Task: estimate the HISS result for a near-interface Si_C defect in SiO2/4H-SiC(11-20) (4H-SiC region, 0.5 Å from interface no. 1, 4 Si in the site's first coordination shell) (remark: one site in one model; a metastable level in HSE06; includes a wider rearrangement of the stack; involves a charge that breaks a bond of the interface's own; the same calculation in HSE06 missed its lab check).
Answer: trap energy E_T − E_V for the +2/+1 transition, with E_V of 4H-SiC 1.37 eV, trap energy E_T − E_V for the +1/0 transition, with E_V of 4H-SiC 0.78 eV and trap energy E_T − E_V for the -1/-2 transition, with E_V of 4H-SiC 3.30 eV